crystal & case & theory & formation energy of the most stable exchange antisite pair [eV] \\
\hline
byströmite (MgSb2O6) & elements: metals & HSE06 & 2.40 \\